First-principles data

B3K2NaO6 (C2/c, No. 15) | r²SCAN | enthalpy of formation -2.44 eV/atom